First-principles data

tungstenite (tungsten(IV) sulfide) (space group P6₃/mmc, no. 194), point defect Mgᵢ; r²SCAN+rVV10 with HSE06 band edges (remark: further charges may be stable); unpaired electrons (charge +2): 0.00; unpaired electrons (charge +1): 1; unpaired electrons (charge 0): 0.00
ZnSO4 (space group Pnma), interstitial Li; r²SCAN with HSE06 band edges (remark: further charges may be stable; By its imaginary polar vibration the perfect crystal would distort at 0 K, and these numbers are for the undistorted form); unpaired electrons (charge +1): 0.00; unpaired electrons (charge 0): 1
monoclinic TiGeO₄ (space group P2₁/c, no. 14), point defect V_Ti; r²SCAN with HSE06 band edges; unpaired electrons (charge -3): 1; unpaired electrons (charge -4): 0.00
NdSF (space group P4/nmm), interstitial S; r²SCAN with HSE06 band edges; unpaired electrons (charge +2): 0.00; unpaired electrons (charge +1): 1; unpaired electrons (charge 0): 0.00
orthorhombic tungstic oxide (space group Pbcn, no. 60), point defect Sb_W; r²SCAN with HSE06 band edges; unpaired electrons (charge +2): 1; unpaired electrons (charge +1): 0.00; unpaired electrons (charge -1): 0.00
hexagonal barium aluminum borate difluoride (BaAl(BO₃)F₂) (space group P-62c, no. 190), point defect O_F; r²SCAN with HSE06 band edges; unpaired electrons (charge +1): 0.00; unpaired electrons (charge 0): 1; unpaired electrons (charge -1): 0.00
cubic TaCoSr₂O₆ (space group Fm-3m, no. 225), point defect V_Ta; r²SCAN with HSE06 band edges; unpaired electrons (charge 0): 1; unpaired electrons (charge -2): 3; unpaired electrons (charge -3): 2; unpaired electrons (charge -4): 1; unpaired electrons (charge -5): 0.00
yttrium aluminium monoclinic (Y₄Al₂O₉), point defect Mg_Al, on the 4e position, fractional coordinates 0.35, 0.68, 0.89; r²SCAN with HSE06 band edges; unpaired electrons (charge +1): 0.00; unpaired electrons (charge 0): 1; unpaired electrons (charge -1): 0.00
monoclinic Mg₂Si₂AsP₃ (space group C2, no. 5), point defect Si_Mg; r²SCAN with HSE06 band edges; unpaired electrons (charge +2): 0.00; unpaired electrons (charge +1): 1; unpaired electrons (charge 0): 0.00
HfAs2O7 (space group P21/c), Si on As's site, site 4e at 0.28 0.69 0.57; r²SCAN with HSE06 band edges (remark: further charges may be stable); unpaired electrons (charge 0): 1; unpaired electrons (charge -1): 0.00
columbite-type magnesium metavanadate, point defect Mgᵢ; r²SCAN with HSE06 band edges (remark: further charges may be stable); unpaired electrons (charge +2): 0.00; unpaired electrons (charge +1): 1
pyrite-type MgTe2 (space group Pa-3), O on Te's site; r²SCAN+rVV10 with HSE06 band edges; unpaired electrons (charge 0): 0.00; unpaired electrons (charge -1): 1; unpaired electrons (charge -2): 0.00
triclinic Al₄Ba₃O₉ (space group P-1, no. 2), point defect V_Al, Wyckoff position 2i (0.41, 0.18, 0.81); r²SCAN with HSE06 band edges (remark: further charges may be stable); unpaired electrons (charge +2): 1; unpaired electrons (charge +1): 2; unpaired electrons (charge 0): 1; unpaired electrons (charge -1): 0.00; unpaired electrons (charge -2): 1; unpaired electrons (charge -3): 0.00
MgCd3Se4 (space group P-43m), Cd vacancy; r²SCAN+rVV10 with HSE06 band edges; unpaired electrons (charge +2): 0.00; unpaired electrons (charge -1): 1; unpaired electrons (charge -2): 0.00
bixbyite indium sesquioxide (space group Ia-3, no. 206), point defect W_In, 24d site (0.28, 0, 0.25); r²SCAN with HSE06 band edges (remark: further charges may be stable); unpaired electrons (charge +3): 0.00; unpaired electrons (charge +2): 1
rhombohedral ordered Ga₀.₅Al₀.₅F₃ (space group R-3, no. 148), point defect Mg_Al; r²SCAN with HSE06 band edges (remark: further charges may be stable); unpaired electrons (charge 0): 1; unpaired electrons (charge -1): 0.00
orthorhombic calcium difluoride (CaF₂) (space group Pnma, no. 62), point defect Fᵢ; r²SCAN with HSE06 band edges; unpaired electrons (charge +1): 0.00; unpaired electrons (charge 0): 1; unpaired electrons (charge -1): 0.00
Lu3ScO6 (space group R-3), O vacancy, site 18f at 0.03 0.21 0.4; r²SCAN with HSE06 band edges; unpaired electrons (charge +2): 0.00; unpaired electrons (charge +1): 1; unpaired electrons (charge 0): 0.00; unpaired electrons (charge -1): 1
orthorhombic ordered Mg₀.₂₅Zn₀.₇₅O (space group Pmn2₁, no. 31), point defect N_O, site 2a: 0 0.17 0.62; r²SCAN with HSE06 band edges (remark: further charges may be stable); unpaired electrons (charge 0): 1; unpaired electrons (charge -1): 0.00
trigonal Mg₄Bi₂O₉ (space group P-3c1, no. 165), point defect Sn_Bi; r²SCAN with HSE06 band edges (remark: further charges may be stable); unpaired electrons (charge 0): 1; unpaired electrons (charge -1): 0.00
delafossite YCuO2 (space group R-3m), Y vacancy; r²SCAN with HSE06 band edges (remark: further charges may be stable); unpaired electrons (charge -2): 1; unpaired electrons (charge -3): 0.00
hexagonal cesium cadmium tribromide, point defect V_Cd; r²SCAN+rVV10 with HSE06 band edges (remark: further charges may be stable); unpaired electrons (charge +2): 0.00; unpaired electrons (charge -1): 1; unpaired electrons (charge -2): 0.00
orthorhombic GaMg₂SbN₄ (space group Pmn2₁, no. 31), point defect V_N, site 2a: 0 0.34 0.13; r²SCAN with HSE06 band edges (remark: further charges may be stable); unpaired electrons (charge +2): 1; unpaired electrons (charge +1): 0.00; unpaired electrons (charge 0): 1
triclinic stannic iodate (Sn(IO₃)₄) (space group P-1, no. 2), point defect Al_Sn; r²SCAN+rVV10 with HSE06 band edges; unpaired electrons (charge +2): 1; unpaired electrons (charge +1): 0.00; unpaired electrons (charge 0): 1; unpaired electrons (charge -1): 0.00
rhombohedral LaSb₅O₁₂ (space group R-3m, no. 166), point defect V_La; r²SCAN with HSE06 band edges (remark: further charges may be stable); unpaired electrons (charge 0): 1; unpaired electrons (charge -3): 0.00
monoclinic TaLi₅O₅ (space group C2/m, no. 12), point defect C_O, Wyck. 2d, x/a = 0, y/b = 0.5, z/c = 0.5; r²SCAN with HSE06 band edges (remark: further charges may be stable); unpaired electrons (charge +4): 0.00; unpaired electrons (charge +2): 0.00; unpaired electrons (charge +1): 1; unpaired electrons (charge -1): 1; unpaired electrons (charge -2): 0.00
Bi2Ti4O11 (space group C2/c), Ti vacancy, site 8f at 0.15 0.26 0.02; r²SCAN with HSE06 band edges (remark: further charges may be stable); unpaired electrons (charge +2): 0.00; unpaired electrons (charge +1): 1; unpaired electrons (charge -4): 0.00
AgCd2GaS4 (space group I-42m), Ni on Ga's site; r²SCAN with HSE06 band edges (remark: further charges may be stable); unpaired electrons (charge 0): 3; unpaired electrons (charge -1): 2
cubic PtNa₂H₆ (space group Fm-3m, no. 225), point defect Cd_Na; r²SCAN with HSE06 band edges (remark: further charges may be stable); unpaired electrons (charge +1): 0.00; unpaired electrons (charge 0): 1
orthorhombic Y₂CaO₄ (space group Cmcm, no. 63), point defect Mg_Y; r²SCAN with HSE06 band edges; unpaired electrons (charge +2): 1; unpaired electrons (charge +1): 0.00; unpaired electrons (charge 0): 1; unpaired electrons (charge -1): 0.00
orthorhombic CdLi₂SiS₄ (space group Pmn2₁, no. 31), point defect Mg_Li; r²SCAN with HSE06 band edges (remark: further charges may be stable); unpaired electrons (charge +1): 0.00; unpaired electrons (charge 0): 1
monoclinic dimagnesium tricarbide (Mg₂C₃) (space group C2/m, no. 12), point defect N_C, Wyckoff position 4i (0.2, 0, 0.24); r²SCAN with HSE06 band edges; unpaired electrons (charge +1): 0.00; unpaired electrons (charge 0): 1; unpaired electrons (charge -1): 0.00